DFT results

1. TiSn$_2$S$_3$Se$_3$, 2D form, -1% uniaxial strain along the shortest lattice vector: DFT (r2SCAN) (remark: doubtful) EA 6.00 eV
2. ordered Mo$_{0.5}$W$_{0.5}$S$_2$, 2D form, biaxial strain ε$_∥$ = +3%: DFT-PBEsol EA 4.50 eV